Computed values

[DFT (r2SCAN)] LiLuSn in F-43m, #216: shear modulus G = 23 GPa, Young's modulus (Y) = 59 GPa
[DFT (r2SCAN)] Zr₂FeP₂ in C2/m, #12: formation enthalpy = -1.17 eV per atom
[r2SCAN+rVV10] HfS₂Br₂ in C2/m, #12: mass per unit volume = 5.16 g/cc, signed distance to the hull of all other phases (positive above) = 18 meV atom⁻¹, E_coh per atom = 4.48 eV per atom
[DFT (r2SCAN)] CaThN₂ in I4₁/amd, #141: formation enthalpy = -1.65 eV per atom
[r2SCAN+U] CoMn₂HF₅ in P2/m, #10: formation enthalpy = -2.18 eV per atom
[DFT (r2SCAN)] MgSiF₆ (magnesium hexafluorosilicate) in P312, #149: formation enthalpy = -3.60 eV per atom
[a learned potential, on a structure that the potential relaxed and DFT didn't] Pb4BiFeS7 in C2: equilibrium volume V0 from ML force field relaxation only (no DFT relaxation) = 25.05 Å3/atom, MLFF formation energy E_form of the MLFF-optimised structure without DFT re-optimisation = -0.394 eV per atom, energy relative to competing phases from a machine-learning potential, on a geometry optimized with the potential but not with DFT = 97 meV atom⁻¹
[DD-r2SCANH with spin-orbit coupling] HfTiO4 in I41/a: DD-r²SCANH Eg(min. direct) − Eg(fundamental) = 0.16 eV